{"compound": "HfCp(NMe2)3 adsorbed on bare Ir(111)", "system": "molecularly adsorbed at 0.98 per nm²", "method": "rev-vdW-DF2", "shortest bond from adsorbate N to surface Ir [Å]": 2.20}